1. Ta5W4Pd (P4/mmm), neutral W vacancy (8-fold site), 40-atom cell, from the pure elements: r2SCAN+SOC (remark: doubtful: it includes the strain energy of another functional's geometry) defect formation energy 3.41 eV